Computed values

InBO3 [P-31c], hydrogen in an interstitial position (H_i) / r²SCAN, against HSE06's band edges / donor ionisation energy (E_C − E_D): 0.63 eV / acceptor ionization energy: 3.93 eV / ionisation energy of the defect's deepest level with respect to the closer band edge: 0.63 eV / H⁺ interstitial formation energy at the top of the valence band (chemical potential from H2 gas): -1.63 eV
andalusite (Al2SiO5), copper in an interstitial position (Cu_i) / r²SCAN, against HSE06's band edges / donor ionisation energy (E_C − E_D): 2.06 eV / acceptor ionization energy: 5.10 eV / ionisation energy of the defect's deepest level with respect to the closer band edge: 2.06 eV
BeAl2O4 [Imma], nitrogen replacing oxygen (NO) / r²SCAN, against HSE06's band edges / donor ionisation energy (E_C − E_D): 5.63 eV / acceptor ionization energy: 3.63 eV / depth of the deepest N level: 3.03 eV
BeSiAs2 [Pca21], interstitial H / r²SCAN, against HSE06's band edges / donor ionisation energy (E_C − E_D): 1.02 eV / ionisation energy of the defect's deepest level with respect to the closer band edge: 0.66 eV / acceptor ionization energy: 0.66 eV / formation energy of interstitial H⁺ with the Fermi level at the valence band maximum: 1.42 eV
CsRbGaAlSe4 [C2], beryllium replacing aluminum (BeAl) / r²SCAN, against HSE06's band edges / donor ionisation energy (E_C − E_D): 2.60 eV / acceptor ionization energy: 0.83 eV / ionisation energy of the defect's deepest level with respect to the closer band edge: 0.83 eV
MgCdTe2 [I-42d], antimony replacing tellurium (SbTe) / r²SCAN+rVV10, against HSE06's band edges / donor ionisation energy (E_C − E_D): 2.17 eV / acceptor transition level of the dopant relative to the valence-band maximum: 0.81 eV / ionisation energy of the defect's deepest level with respect to the closer band edge: 0.81 eV
BeSiP2 [Pna2_1], hydrogen in an interstitial position (H_i) / r²SCAN+rVV10, against HSE06's band edges / donor ionisation energy (E_C − E_D): 0.85 eV / acceptor ionization energy: 1.02 eV / ionisation energy of the defect's deepest level with respect to the closer band edge: 0.85 eV / formation energy of interstitial H⁺ with the Fermi level at the valence band maximum: 1.09 eV
B3As2P [Cc], hydrogen in an interstitial position (H_i) / r²SCAN, against HSE06's band edges / donor ionisation energy (E_C − E_D): 1.14 eV / ionisation energy of the defect's deepest level with respect to the closer band edge: 0.70 eV / acceptor ionization energy: 1.31 eV / formation energy of interstitial H⁺ with the Fermi level at the valence band maximum: 2.25 eV
GaAl(BO3)2 [P2/c], fluorine replacing oxygen (FO) / r²SCAN, against HSE06's band edges / donor ionisation energy (E_C − E_D): 1.18 eV / depth of the deepest F level: 1.18 eV
Na2MgSbBr [P-3m1], interstitial H / r²SCAN, against HSE06's band edges / donor ionisation energy (E_C − E_D): 1.20 eV / ionisation energy of the defect's deepest level with respect to the closer band edge: 0.36 eV / acceptor ionization energy: 0.36 eV / formation energy of interstitial H⁺ with the Fermi level at the valence band maximum: 0.86 eV
GaSi3Sb [Cc], interstitial H / r²SCAN+rVV10, against HSE06's band edges / donor ionisation energy (E_C − E_D): 0.49 eV / acceptor ionization energy: 0.39 eV / ionisation energy of the defect's deepest level with respect to the closer band edge: 0.39 eV / formation energy of interstitial H⁺ with the Fermi level at the valence band maximum: 1.26 eV
Li4Be4Sb3As [I-42m], hydrogen in an interstitial position (H_i) / r²SCAN, against HSE06's band edges / donor ionisation energy (E_C − E_D): 1.67 eV / acceptor ionization energy: 0.04 eV / ionisation energy of the defect's deepest level with respect to the closer band edge: 0.04 eV / formation energy of interstitial H⁺ with the Fermi level at the valence band maximum: 1.59 eV
CsLuSi4Te10 [I-4], boron replacing silicon (BSi) / r²SCAN, against HSE06's band edges / donor ionisation energy (E_C − E_D): 1.93 eV / acceptor ionization energy: 0.85 eV / ionisation energy of the defect's deepest level with respect to the closer band edge: 0.85 eV
akimotoite (MgSiO3), chlorine in an interstitial position (Cl_i) / r²SCAN, against HSE06's band edges / donor ionisation energy (E_C − E_D): 4.00 eV / ionisation energy of the defect's deepest level with respect to the closer band edge: 4.00 eV
La2Mo3O12 [C2/c], copper in an interstitial position (Cu_i) / r²SCAN, against HSE06's band edges / donor ionisation energy (E_C − E_D): 0.77 eV / ionisation energy of the defect's deepest level with respect to the closer band edge: 2.41 eV / acceptor ionization energy: 4.46 eV
cubic Lu2Ge2O7, ruthenium in an interstitial position (Ru_i) / r²SCAN, against HSE06's band edges / donor ionisation energy (E_C − E_D): 1.57 eV / acceptor ionization energy: 4.30 eV / ionisation energy of the defect's deepest level with respect to the closer band edge: 1.67 eV
PbS [Cmcm], hydrogen in an interstitial position (H_i) / r²SCAN+rVV10, against HSE06's band edges / donor ionisation energy (E_C − E_D): 0.13 eV / acceptor ionization energy: 1.48 eV / ionisation energy of the defect's deepest level with respect to the closer band edge: 0.13 eV / formation energy of interstitial H⁺ with the Fermi level at the valence band maximum: 0.38 eV
Nd3BeAlSe3S4 [P6_3mc], phosphorus replacing sulfur (PS) / r²SCAN, against HSE06's band edges (remark: 4f levels left out) / donor ionisation energy (E_C − E_D): 2.34 eV / acceptor transition level of the dopant relative to the valence-band maximum: 0.98 eV / ionisation energy of the defect's deepest level with respect to the closer band edge: 0.98 eV
BeTe [P6_3mc], hydrogen in an interstitial position (H_i) / r²SCAN, against HSE06's band edges / donor ionisation energy (E_C − E_D): 2.08 eV / ionisation energy of the defect's deepest level with respect to the closer band edge: 0.82 eV / acceptor ionization energy: 0.82 eV / formation energy of interstitial H⁺ with the Fermi level at the valence band maximum: 1.60 eV
MgZn3Te4 [P-43m], interstitial H / r²SCAN, against HSE06's band edges / donor ionisation energy (E_C − E_D): 1.17 eV / acceptor ionization energy: 1.14 eV / ionisation energy of the defect's deepest level with respect to the closer band edge: 1.14 eV / formation energy of interstitial H⁺ with the Fermi level at the valence band maximum: 0.98 eV
chalcopyrite ZnSiN2, chlorine in an interstitial position (Cl_i) / r²SCAN, against HSE06's band edges / donor ionisation energy (E_C − E_D): 1.36 eV / acceptor ionization energy: 3.23 eV / ionisation energy of the defect's deepest level with respect to the closer band edge: 1.36 eV
CdSiN2 [Pna2_1], carbon replacing nitrogen (CN) / r²SCAN, against HSE06's band edges / donor ionisation energy (E_C − E_D): 2.34 eV / acceptor transition level of the dopant relative to the valence-band maximum: 1.43 eV / ionisation energy of the defect's deepest level with respect to the closer band edge: 1.38 eV
NbTeSeI2 [P-1], hydrogen in an interstitial position (H_i) / r²SCAN+rVV10, against HSE06's band edges / donor ionisation energy (E_C − E_D): 1.10 eV / acceptor ionization energy: 0.71 eV / ionisation energy of the defect's deepest level with respect to the closer band edge: 0.71 eV
YAl7N8 [Pmc2_1], beryllium replacing aluminum (BeAl) / r²SCAN, against HSE06's band edges / donor ionisation energy (E_C − E_D): 2.94 eV / acceptor ionization energy: 1.47 eV / ionisation energy of the defect's deepest level with respect to the closer band edge: 1.47 eV
Zn2SiO4 [Pbca], hydrogen in an interstitial position (H_i) / r²SCAN, against HSE06's band edges / donor ionisation energy (E_C − E_D): 0.55 eV / ionisation energy of the defect's deepest level with respect to the closer band edge: 0.55 eV / acceptor ionization energy: 4.10 eV / H⁺ interstitial formation energy at the top of the valence band (chemical potential from H2 gas): -2.19 eV
BeAl27C20As [Cm], hydrogen in an interstitial position (H_i) / r²SCAN, against HSE06's band edges / donor ionisation energy (E_C − E_D): 0.59 eV / acceptor ionization energy: 0.72 eV / ionisation energy of the defect's deepest level with respect to the closer band edge: 0.59 eV / H⁺ interstitial formation energy at the top of the valence band (chemical potential from H2 gas): 0.47 eV
MgZnTeSe [R3m], hydrogen in an interstitial position (H_i) / r²SCAN, against HSE06's band edges / donor ionisation energy (E_C − E_D): 1.45 eV / ionisation energy of the defect's deepest level with respect to the closer band edge: 0.83 eV / acceptor ionization energy: 0.83 eV / formation energy of interstitial H⁺ with the Fermi level at the valence band maximum: 1.23 eV
ZnAlSbTe [R3m], interstitial H / r²SCAN, against HSE06's band edges / donor ionisation energy (E_C − E_D): 1.08 eV / acceptor ionization energy: 0.92 eV / ionisation energy of the defect's deepest level with respect to the closer band edge: 0.92 eV / H⁺ interstitial formation energy at the top of the valence band (chemical potential from H2 gas): 1.02 eV
Sn2SeS [P2_1/m], hydrogen in an interstitial position (H_i) / r²SCAN+rVV10, against HSE06's band edges / donor ionisation energy (E_C − E_D): 0.28 eV / acceptor ionization energy: 0.66 eV / ionisation energy of the defect's deepest level with respect to the closer band edge: 0.28 eV / formation energy of interstitial H⁺ with the Fermi level at the valence band maximum: 1.07 eV
clinoenstatite-type MgGeO3, hydrogen in an interstitial position (H_i) / r²SCAN, against HSE06's band edges / donor ionisation energy (E_C − E_D): 0.64 eV / ionisation energy of the defect's deepest level with respect to the closer band edge: 0.64 eV / H⁺ interstitial formation energy at the top of the valence band (chemical potential from H2 gas): -2.08 eV
ZnMo3S4 [P1], interstitial H / r²SCAN, against HSE06's band edges / donor ionisation energy (E_C − E_D): 0.54 eV / acceptor ionization energy: 1.10 eV / ionisation energy of the defect's deepest level with respect to the closer band edge: 0.54 eV / formation energy of interstitial H⁺ with the Fermi level at the valence band maximum: 0.58 eV
GaAlSb2 [I-42d], hydrogen in an interstitial position (H_i) / r²SCAN+rVV10, against HSE06's band edges / donor ionisation energy (E_C − E_D): 1.05 eV / acceptor ionization energy: 0.37 eV / ionisation energy of the defect's deepest level with respect to the closer band edge: 0.37 eV / formation energy of interstitial H⁺ with the Fermi level at the valence band maximum: 1.56 eV